Relaxed structures from a DFT study of interstitial Be at the Frank partial of interstitial type in Si (Fd-3m)

They can include metastable forms and reference structures, such as a clean host or a free molecule. Learned potentials proposed many of the starting structures, and made any amorphous part.

The defect in the dipole's cell (BeSi624, charge +2), relaxed in r2SCAN:
625
Lattice="20.0514 -20.3168 -0.0005 20.2121 20.3168 -0.0013 0 0 15.3992" pbc="T T T"
Si 25.361 -12.4 0.021
Si 18.655 -9.754 0.017
Si 14.127 -9.153 0.001
Si 20.904 -9.009 0.039
Si 14.14 -6.763 0.041
Si 25.557 6.818 0.013
Si 18.804 9.018 0.037
Si 21.051 9.77 0.014
Si 14.343 12.387 0.02
Si 25.374 -10.057 0.058
Si 27.661 -9.538 0.102
Si 27.655 -7.156 0.115
Si 20.925 -6.658 0.079
Si 29.927 -6.607 0.122
Si 23.206 -5.974 0.1
Si 16.375 -5.894 0.067
Si 29.956 -4.217 0.137
Si 23.243 -3.597 0.142
Si 16.385 -3.515 0.118
Si 11.802 -2.809 0.119
Si 18.664 -2.737 0.128
Si 21.04 2.752 0.123
Si 27.904 2.89 0.112
Si 23.317 3.538 0.107
Si 16.457 3.601 0.138
Si 23.332 5.92 0.058
Si 16.501 5.976 0.098
Si 9.78 6.553 0.132
Si 18.779 6.667 0.076
Si 12.047 7.13 0.119
Si 12.045 9.51 0.102
Si 14.329 10.044 0.058
Si 25.533 -2.893 0.167
Si 18.711 -0.366 0.191
Si 20.985 0.38 0.19
Si 14.17 2.891 0.167
Si 9.76 4.156 0.177
Si 25.514 -0.467 0.3
Si 14.177 0.472 0.279
Si 11.916 -0.296 0.426
Si 27.766 0.337 0.457
Si 8.297 -1.338 1.472
Si 31.188 1.387 1.485
Si 6.009 -1.136 1.598
Si 33.691 -1.094 1.664
Si 5.948 1.125 1.657
Si 33.556 1.178 1.667
Si 3.837 1.955 1.742
Si 37.797 1.985 1.742
Si 22.083 18.348 1.734
Si 19.735 -19.148 1.758
Si 17.565 -15.991 1.837
Si 6.387 -4.764 1.839
Si 8.505 -3.633 1.839
Si 35.813 -1.927 1.752
Si 31.25 3.734 1.813
Si 33.364 4.828 1.825
Si 22.13 16.006 1.835
Si 19.935 19.158 1.755
Si 24.119 -16.063 1.871
Si 19.761 -15.202 1.856
Si 26.444 -13.257 1.946
Si 13.103 -13.166 1.861
Si 19.757 -12.871 1.898
Si 15.286 -12.211 1.885
Si 21.993 -12.148 1.92
Si 15.286 -9.856 1.923
Si 10.817 -9.557 1.887
Si 17.513 -9.009 1.946
Si 10.86 -7.181 1.884
Si 33.335 -4.754 1.897
Si 35.619 -4.238 1.873
Si 6.365 4.734 1.899
Si 26.714 6.112 1.942
Si 28.851 7.244 1.875
Si 22.2 9.033 1.942
Si 28.892 9.618 1.88
Si 24.427 9.892 1.918
Si 17.71 12.151 1.92
Si 24.435 12.249 1.884
Si 19.942 12.882 1.896
Si 13.259 13.237 1.946
Si 26.617 13.227 1.863
Si 19.937 15.214 1.855
Si 28.743 -10.452 2.032
Si 22.011 -9.813 1.961
Si 24.288 -9.196 1.986
Si 31.01 -7.519 2.04
Si 24.301 -6.834 2.022
Si 17.525 -6.649 1.988
Si 26.586 -6.238 2.047
Si 12.983 -6.023 1.969
Si 19.787 -5.88 2.007
Si 12.97 -3.589 2.035
Si 19.814 -3.517 2.05
Si 15.232 -2.734 2.05
Si 24.467 2.762 2.042
Si 19.888 3.53 2.045
Si 26.699 3.696 1.979
Si 19.921 5.893 2.004
Si 13.114 6.199 2.048
Si 22.182 6.672 1.981
Si 15.394 6.82 2.021
Si 8.698 7.485 2.043
Si 15.416 9.183 1.986
Si 17.69 9.815 1.96
Si 10.961 10.421 2.031
Si 26.598 -3.831 2.082
Si 28.913 -3.344 2.119
Si 22.102 -2.789 2.068
Si 22.115 -0.411 2.125
Si 17.573 0.422 2.124
Si 17.6 2.797 2.066
Si 10.795 3.152 2.137
Si 13.075 3.794 2.083
Si 15.306 -0.34 2.177
Si 24.377 0.361 2.177
Si 10.878 0.716 2.426
Si 28.822 -0.971 2.547
Be 28.974 1.258 2.494
Si 8.824 -0.069 3.335
Si 30.87 0.056 3.4
Si 5.031 -1.926 3.545
Si 32.544 -1.629 3.595
Si 2.876 -1.16 3.649
Si 36.785 1.172 3.65
Si 7.149 1.595 3.576
Si 34.622 1.956 3.57
Si 20.749 -18.341 3.685
Si 36.832 -1.141 3.67
Si 2.837 1.153 3.667
Si 18.92 18.354 3.682
Si 20.833 -16 3.777
Si 23.051 -15.265 3.799
Si 16.482 -15.218 3.771
Si 23.08 -12.951 3.843
Si 16.439 -12.897 3.809
Si 18.652 -12.095 3.828
Si 11.975 -10.196 3.813
Si 9.712 -6.533 3.801
Si 5.182 -4.215 3.755
Si 9.73 -4.144 3.787
Si 32.258 -3.914 3.827
Si 28 2.956 3.822
Si 7.447 3.878 3.821
Si 34.524 4.25 3.757
Si 30.05 4.278 3.757
Si 30.033 6.641 3.789
Si 32.161 7.768 3.792
Si 25.586 9.19 3.848
Si 27.745 10.259 3.811
Si 21.055 12.111 3.824
Si 27.789 12.623 3.792
Si 23.266 12.921 3.805
Si 16.618 12.956 3.841
Si 23.227 15.242 3.765
Si 16.643 15.273 3.797
Si 18.859 16.01 3.775
Si 25.361 -12.4 3.872
Si 25.374 -10.057 3.911
Si 18.654 -9.755 3.869
Si 14.134 -9.144 3.852
Si 20.903 -9.013 3.891
Si 14.143 -6.757 3.892
Si 20.92 -6.663 3.93
Si 16.377 -5.891 3.917
Si 23.335 5.917 3.909
Si 16.501 5.976 3.949
Si 18.779 6.668 3.926
Si 25.567 6.798 3.883
Si 18.803 9.018 3.887
Si 21.051 9.77 3.864
Si 14.328 10.045 3.91
Si 14.343 12.388 3.874
Si 27.661 -9.538 3.955
Si 27.655 -7.156 3.974
Si 29.929 -6.609 3.99
Si 23.201 -5.987 3.952
Si 23.231 -3.612 3.991
Si 16.386 -3.514 3.968
Si 25.522 -2.926 4.025
Si 11.802 -2.809 3.97
Si 18.665 -2.736 3.979
Si 18.711 -0.366 4.043
Si 20.985 0.379 4.045
Si 21.04 2.75 3.975
Si 14.17 2.891 4.017
Si 23.318 3.537 3.961
Si 16.457 3.601 3.989
Si 9.76 4.157 4.028
Si 9.78 6.553 3.983
Si 12.046 7.13 3.97
Si 12.045 9.511 3.955
Si 29.952 -4.219 4.058
Si 25.462 -0.508 4.124
Si 14.177 0.472 4.13
Si 11.915 -0.295 4.277
Si 27.748 0.085 4.324
Si 8.296 -1.337 5.323
Si 6.008 -1.136 5.448
Si 31.388 1.366 5.366
Si 33.726 -1.115 5.528
Si 5.947 1.125 5.506
Si 33.677 1.149 5.481
Si 19.732 -19.148 5.603
Si 35.838 -1.951 5.594
Si 3.836 1.955 5.592
Si 37.794 1.984 5.587
Si 22.081 18.348 5.583
Si 19.933 19.158 5.602
Si 24.119 -16.063 5.721
Si 17.567 -15.991 5.69
Si 19.762 -15.202 5.707
Si 13.093 -13.191 5.718
Si 19.758 -12.871 5.749
Si 15.277 -12.221 5.739
Si 10.816 -9.563 5.738
Si 10.86 -7.185 5.736
Si 6.387 -4.764 5.689
Si 35.629 -4.253 5.724
Si 8.505 -3.632 5.689
Si 31.197 3.671 5.681
Si 6.364 4.735 5.75
Si 33.32 4.798 5.688
Si 28.853 7.223 5.728
Si 28.894 9.604 5.734
Si 24.435 12.249 5.734
Si 19.943 12.882 5.746
Si 26.616 13.228 5.713
Si 19.936 15.213 5.704
Si 22.13 16.007 5.684
Si 26.444 -13.257 5.797
Si 21.993 -12.147 5.771
Si 15.281 -9.864 5.775
Si 22.013 -9.812 5.813
Si 24.289 -9.192 5.838
Si 17.509 -9.014 5.798
Si 17.522 -6.653 5.839
Si 12.983 -6.025 5.82
Si 33.338 -4.75 5.763
Si 26.782 3.558 5.832
Si 26.75 6.024 5.784
Si 22.184 6.669 5.832
Si 22.2 9.031 5.791
Si 15.416 9.183 5.837
Si 17.689 9.816 5.809
Si 24.426 9.892 5.769
Si 17.709 12.152 5.769
Si 13.258 13.241 5.801
Si 28.744 -10.452 5.885
Si 31.011 -7.52 5.905
Si 24.307 -6.829 5.875
Si 26.589 -6.222 5.903
Si 19.784 -5.883 5.859
Si 26.619 -3.814 5.945
Si 12.97 -3.59 5.885
Si 19.813 -3.52 5.9
Si 22.101 -2.794 5.922
Si 15.231 -2.735 5.9
Si 24.496 2.733 5.87
Si 17.601 2.797 5.916
Si 19.889 3.529 5.896
Si 13.075 3.794 5.933
Si 19.922 5.892 5.853
Si 13.114 6.2 5.899
Si 15.394 6.82 5.871
Si 8.698 7.486 5.893
Si 10.962 10.421 5.887
Si 28.904 -3.204 6.006
Si 22.122 -0.418 5.975
Si 15.306 -0.341 6.027
Si 24.388 0.342 6.035
Si 17.573 0.421 5.975
Si 10.795 3.152 5.987
Si 28.838 -0.775 6.332
Si 10.876 0.716 6.278
Si 8.821 -0.068 7.187
Si 30.874 0.069 7.217
Si 5.03 -1.926 7.394
Si 7.144 1.595 7.429
Si 34.65 1.946 7.425
Si 20.746 -18.342 7.534
Si 32.539 -1.599 7.45
Si 2.874 -1.159 7.498
Si 36.836 -1.144 7.52
Si 2.834 1.154 7.515
Si 36.804 1.17 7.508
Si 18.923 18.352 7.531
Si 20.833 -16.001 7.628
Si 23.051 -15.265 7.649
Si 16.474 -15.221 7.618
Si 5.182 -4.215 7.604
Si 9.729 -4.145 7.637
Si 29.974 4.176 7.632
Si 34.517 4.238 7.605
Si 29.998 6.569 7.645
Si 32.131 7.731 7.644
Si 27.789 12.62 7.641
Si 23.227 15.242 7.615
Si 18.861 16.009 7.626
Si 23.081 -12.952 7.693
Si 16.439 -12.9 7.66
Si 25.361 -12.399 7.722
Si 18.651 -12.096 7.678
Si 11.962 -10.221 7.664
Si 18.654 -9.756 7.719
Si 14.123 -9.157 7.703
Si 20.902 -9.011 7.741
Si 14.139 -6.766 7.742
Si 9.71 -6.534 7.651
Si 32.251 -3.887 7.68
Si 7.446 3.878 7.671
Si 25.583 6.769 7.714
Si 18.804 9.018 7.736
Si 25.593 9.17 7.685
Si 21.052 9.769 7.713
Si 27.746 10.255 7.66
Si 21.055 12.11 7.674
Si 14.343 12.389 7.726
Si 23.266 12.92 7.654
Si 16.619 12.953 7.693
Si 16.648 15.267 7.652
Si 25.376 -10.056 7.761
Si 27.661 -9.533 7.806
Si 27.657 -7.151 7.825
Si 20.925 -6.661 7.78
Si 29.924 -6.582 7.84
Si 23.204 -5.977 7.803
Si 16.373 -5.896 7.768
Si 23.244 -3.601 7.843
Si 16.385 -3.517 7.818
Si 11.802 -2.81 7.82
Si 18.663 -2.739 7.829
Si 21.054 2.748 7.816
Si 27.921 2.808 7.799
Si 23.34 3.526 7.798
Si 16.458 3.601 7.839
Si 23.344 5.907 7.753
Si 16.502 5.976 7.799
Si 9.78 6.553 7.833
Si 18.78 6.667 7.775
Si 12.046 7.131 7.821
Si 12.045 9.511 7.808
Si 14.327 10.046 7.761
Si 29.944 -4.188 7.896
Si 25.53 -2.896 7.875
Si 18.713 -0.367 7.891
Si 20.989 0.376 7.892
Si 14.171 2.89 7.867
Si 9.76 4.157 7.877
Si 25.523 -0.475 7.984
Si 14.177 0.471 7.98
Si 11.915 -0.296 8.127
Si 27.781 0.293 8.145
Si 8.293 -1.338 9.173
Si 31.384 1.355 9.197
Si 6.005 -1.136 9.298
Si 33.67 1.146 9.323
Si 35.847 -1.951 9.449
Si 33.741 -1.115 9.373
Si 5.939 1.125 9.358
Si 3.825 1.954 9.447
Si 37.806 1.983 9.444
Si 22.081 18.349 9.433
Si 19.74 -19.148 9.458
Si 17.564 -15.992 9.537
Si 6.386 -4.765 9.539
Si 8.503 -3.633 9.539
Si 31.199 3.657 9.532
Si 33.314 4.792 9.537
Si 22.131 16.008 9.533
Si 19.933 19.158 9.453
Si 24.119 -16.065 9.57
Si 19.759 -15.202 9.556
Si 26.444 -13.257 9.646
Si 13.089 -13.198 9.565
Si 19.759 -12.871 9.598
Si 15.271 -12.224 9.587
Si 21.994 -12.146 9.62
Si 15.279 -9.868 9.624
Si 10.814 -9.567 9.587
Si 17.507 -9.015 9.647
Si 10.86 -7.188 9.585
Si 33.336 -4.742 9.606
Si 35.629 -4.251 9.573
Si 6.364 4.735 9.599
Si 28.846 7.219 9.578
Si 22.203 9.027 9.639
Si 28.893 9.599 9.583
Si 24.432 9.88 9.61
Si 17.711 12.15 9.619
Si 24.437 12.241 9.579
Si 19.943 12.881 9.595
Si 13.257 13.249 9.649
Si 26.616 13.225 9.561
Si 19.939 15.213 9.554
Si 28.744 -10.45 9.733
Si 22.014 -9.811 9.662
Si 24.289 -9.188 9.687
Si 31.007 -7.507 9.749
Si 24.309 -6.825 9.723
Si 17.523 -6.654 9.688
Si 26.59 -6.211 9.75
Si 12.982 -6.027 9.669
Si 19.785 -5.882 9.708
Si 12.97 -3.592 9.735
Si 19.815 -3.519 9.75
Si 15.232 -2.735 9.75
Si 24.478 2.745 9.739
Si 19.898 3.528 9.741
Si 26.735 3.606 9.707
Si 19.926 5.891 9.701
Si 26.731 6.045 9.653
Si 13.114 6.198 9.747
Si 22.19 6.665 9.676
Si 15.394 6.82 9.72
Si 8.698 7.487 9.743
Si 15.417 9.183 9.686
Si 17.69 9.814 9.659
Si 10.96 10.43 9.735
Si 26.625 -3.804 9.788
Si 28.902 -3.163 9.846
Si 22.103 -2.79 9.769
Si 22.128 -0.414 9.824
Si 17.576 0.421 9.824
Si 17.607 2.796 9.763
Si 10.795 3.151 9.836
Si 13.075 3.793 9.782
Si 15.308 -0.341 9.877
Si 24.393 0.35 9.877
Si 28.817 -0.726 10.148
Si 10.876 0.715 10.126
Si 8.822 -0.068 11.034
Si 30.862 0.072 11.052
Si 5.027 -1.925 11.245
Si 32.535 -1.591 11.288
Si 7.146 1.594 11.275
Si 34.646 1.944 11.268
Si 20.733 -18.343 11.398
Si 2.87 -1.16 11.351
Si 36.842 -1.143 11.372
Si 2.825 1.153 11.375
Si 36.799 1.17 11.359
Si 18.927 18.352 11.385
Si 20.834 -16.002 11.475
Si 23.052 -15.265 11.497
Si 16.473 -15.222 11.467
Si 23.081 -12.952 11.542
Si 16.438 -12.901 11.507
Si 18.651 -12.096 11.526
Si 11.962 -10.222 11.512
Si 9.71 -6.535 11.499
Si 5.18 -4.214 11.454
Si 9.729 -4.145 11.486
Si 32.251 -3.879 11.525
Si 7.446 3.877 11.52
Si 29.97 4.177 11.472
Si 34.517 4.236 11.451
Si 29.997 6.568 11.492
Si 32.129 7.731 11.49
Si 25.587 9.183 11.543
Si 27.745 10.254 11.508
Si 21.055 12.11 11.522
Si 27.789 12.62 11.491
Si 23.265 12.92 11.499
Si 16.62 12.952 11.542
Si 23.226 15.242 11.462
Si 16.65 15.266 11.498
Si 18.863 16.009 11.475
Si 25.362 -12.398 11.571
Si 25.376 -10.054 11.609
Si 18.654 -9.756 11.568
Si 14.123 -9.157 11.551
Si 20.903 -9.01 11.589
Si 14.139 -6.766 11.591
Si 20.925 -6.66 11.629
Si 16.374 -5.896 11.616
Si 27.907 2.827 11.645
Si 23.337 5.912 11.609
Si 16.502 5.975 11.647
Si 18.781 6.667 11.623
Si 25.57 6.788 11.573
Si 18.804 9.018 11.586
Si 21.052 9.768 11.561
Si 14.328 10.046 11.608
Si 14.343 12.39 11.572
Si 27.662 -9.529 11.653
Si 27.657 -7.147 11.669
Si 29.921 -6.567 11.686
Si 23.204 -5.974 11.65
Si 29.94 -4.166 11.733
Si 23.245 -3.599 11.691
Si 16.386 -3.517 11.668
Si 25.53 -2.891 11.718
Si 11.802 -2.81 11.669
Si 18.665 -2.738 11.678
Si 18.716 -0.367 11.742
Si 20.993 0.378 11.743
Si 21.045 2.749 11.673
Si 14.172 2.89 11.715
Si 23.323 3.532 11.657
Si 16.459 3.6 11.686
Si 9.76 4.156 11.727
Si 9.78 6.552 11.681
Si 12.046 7.129 11.668
Si 12.046 9.509 11.651
Si 25.519 -0.469 11.831
Si 14.177 0.471 11.828
Si 11.915 -0.296 11.975
Si 27.77 0.309 11.988
Si 8.296 -1.337 13.021
Si 31.379 1.356 13.032
Si 6.008 -1.137 13.147
Si 33.735 -1.114 13.214
Si 5.947 1.124 13.206
Si 33.664 1.149 13.17
Si 19.713 -19.149 13.323
Si 35.842 -1.95 13.296
Si 3.836 1.955 13.293
Si 37.767 1.981 13.313
Si 22.079 18.348 13.287
Si 19.929 19.157 13.31
Si 24.118 -16.063 13.42
Si 17.57 -15.993 13.382
Si 19.764 -15.203 13.403
Si 13.091 -13.194 13.409
Si 19.759 -12.871 13.446
Si 15.274 -12.222 13.434
Si 10.815 -9.564 13.435
Si 10.86 -7.185 13.434
Si 6.386 -4.762 13.387
Si 33.34 -4.744 13.445
Si 35.631 -4.251 13.42
Si 8.504 -3.631 13.387
Si 31.198 3.658 13.37
Si 6.364 4.735 13.448
Si 33.315 4.796 13.381
Si 28.847 7.224 13.425
Si 28.894 9.605 13.434
Si 24.432 12.254 13.428
Si 19.943 12.881 13.445
Si 26.615 13.23 13.409
Si 19.937 15.213 13.405
Si 22.13 16.006 13.384
Si 26.444 -13.257 13.494
Si 21.994 -12.146 13.469
Si 15.28 -9.866 13.472
Si 22.014 -9.81 13.51
Si 24.29 -9.188 13.535
Si 17.508 -9.014 13.495
Si 17.523 -6.653 13.537
Si 12.982 -6.026 13.518
Si 26.732 3.621 13.547
Si 26.729 6.062 13.507
Si 22.182 6.671 13.528
Si 22.199 9.033 13.49
Si 15.417 9.182 13.534
Si 17.69 9.816 13.51
Si 24.423 9.899 13.459
Si 17.71 12.152 13.471
Si 13.258 13.246 13.496
Si 28.744 -10.452 13.579
Si 31.01 -7.519 13.582
Si 24.309 -6.824 13.571
Si 26.59 -6.212 13.597
Si 19.786 -5.881 13.557
Si 26.621 -3.803 13.633
Si 12.97 -3.591 13.584
Si 19.816 -3.518 13.6
Si 22.104 -2.789 13.618
Si 15.231 -2.735 13.599
Si 24.476 2.75 13.593
Si 17.601 2.797 13.615
Si 19.888 3.53 13.593
Si 13.076 3.794 13.631
Si 19.921 5.893 13.552
Si 13.115 6.198 13.596
Si 15.395 6.82 13.569
Si 8.698 7.486 13.591
Si 10.962 10.421 13.578
Si 28.895 -3.159 13.692
Si 22.131 -0.413 13.679
Si 15.306 -0.341 13.726
Si 17.573 0.421 13.672
Si 24.4 0.354 13.729
Si 10.796 3.151 13.685
Si 28.809 -0.705 14.005
Si 10.877 0.715 13.975
Si 8.823 -0.069 14.884
Si 30.86 0.063 14.888
Si 5.032 -1.926 15.095
Si 32.528 -1.597 15.127
Si 7.149 1.594 15.125
Si 34.571 1.948 15.149
Si 20.748 -18.342 15.237
Si 2.876 -1.16 15.199
Si 36.825 -1.142 15.225
Si 2.836 1.153 15.217
Si 36.747 1.17 15.236
Si 18.915 18.355 15.239
Si 20.833 -16.001 15.326
Si 23.051 -15.265 15.348
Si 16.488 -15.219 15.311
Si 9.711 -6.531 15.348
Si 5.183 -4.215 15.304
Si 9.729 -4.142 15.335
Si 29.99 4.2 15.317
Si 34.532 4.247 15.287
Si 30.006 6.593 15.344
Si 32.14 7.743 15.336
Si 27.788 12.627 15.338
Si 23.227 15.242 15.314
Si 18.859 16.011 15.326
Si 23.08 -12.951 15.391
Si 16.44 -12.897 15.354
Si 18.653 -12.094 15.375
Si 11.965 -10.212 15.363
Si 32.261 -3.89 15.37
Si 7.446 3.878 15.37
Si 25.581 9.204 15.385
Si 27.744 10.265 15.355
Si 21.055 12.111 15.374
Si 23.266 12.92 15.353
Si 16.618 12.957 15.394
Si 16.643 15.273 15.352
